clean TiN(100), ZrCl4 adsorbed, surface cell area 1.16 nm²
functional: r2SCAN+rVV10
minimum interatomic distance between Zr of the adsorbed molecule and N of the substrate surface: 2.06 Å
minimum interatomic distance between Cl of the adsorbed molecule and Ti of the substrate surface: 2.57 Å
maximum Zr-Cl bond elongation upon adsorption: 7 %
q_Bader of the adsorbed molecule: -0.74 e